| Compound | Case | Theory | Remark | s-channel spin population in the atom's projector augmented-wave sphere [electrons] | p-orbital spin population in the atom's PAW sphere [electrons] |
|---|---|---|---|---|---|
| a-InGaZnO<sub>4</sub> at a low density of 5.24 g/cm³ | O atom (neighbours Zn at 2.04 Å (which has 4 O), Zn at 2.09 Å (4 O), Zn at 2.09 Å (4 O), In at 2.18 Å (5 O); 2.44 Å from the defect) at interstitial H (charge 0; as H on metal; nearest metals Zn at 1.7 Å, In at 2.2 Å, Zn at 2.5 Å, Ga at 2.8 Å and In at 3.1 Å) | LAK on r²SCAN geometries | a learned potential made the glass; the structure isn't a minimum in HSE06; this form is never the stable one in HSE06 | 0.005 | 0.138 |